Simulation summary

formula	space group	system	method	remark	result
ferroelectric LiNbO3	R3c	Mo on Nb's site	r²SCAN	-	net atomic charge of Mo from Bader analysis, defect charge state +1 2.89 e; net atomic charge of Mo from Bader analysis, defect charge state 0 2.66 e; net atomic charge of Mo from Bader analysis, defect charge state -1 2.42 e; net atomic charge of Mo from Bader analysis, defect charge state -2 2.16 e
GaAl7N8	Cm	Mo on Ga's site, an ordered alloy	r²SCAN	this charge state isn't settled	net atomic charge of Mo from Bader analysis, defect charge state 0 1.53 e
cubic diindium trioxide	-	Mo substitutional on In (MoIn), Wyckoff position 24d, coordinated by 6 O at an average distance of 2.19 Å	r²SCAN	-	net atomic charge of Mo from Bader analysis, defect charge state +3 2.85 e; net atomic charge of Mo from Bader analysis, defect charge state +2 2.59 e; net atomic charge of Mo from Bader analysis, defect charge state +1 2.28 e
rhombohedral yttrium oxide fluoride	-	interstitial Mo (Mo_{i})	r²SCAN	this charge state isn't settled	net atomic charge of Mo from Bader analysis, defect charge state 0 0.62 e
(110) surface of molybdenum with one adatom	-	added Mo atom (originally bonded to 4 Mo) carrying 3 hfac, 1.75 nm² supercell	r²SCAN+rVV10	a state may be metastable; crowded by its periodic images	Mo Bader charge 1.13 e; total Bader charge on the ligands -6.40 e; Mo atom outward displacement 0.19 Å; shortest surface bond of the Mo atom 2.52 Å; remaining surface coordination of the Mo atom, ligands excluded 2
HfSiO4 (hafnium(IV) silicate)	I41/amd, #141	interstitial Mo (Mo_{i})	r²SCAN	-	net atomic charge of Mo from Bader analysis, defect charge state -2 0.11 e; net atomic charge of Mo from Bader analysis, defect charge state -4 -0.24 e
GeSi3	P-4m2, #115	Mo substitutional on Si (MoSi), chemically ordered alloy, 1c position with a first shell of 4 Si at a mean radius of 2.36 Å	r²SCAN	may be far off, from a poor partition	net atomic charge of Mo from Bader analysis, defect charge state 0 0.29 e; net atomic charge of Mo from Bader analysis, defect charge state -1 0.19 e
ζ-diniobium pentoxide	-	interstitial Mo (Mo_{i})	r²SCAN	-	net atomic charge of Mo from Bader analysis, defect charge state +6 2.88 e; net atomic charge of Mo from Bader analysis, defect charge state +1 1.74 e; net atomic charge of Mo from Bader analysis, defect charge state 0 1.55 e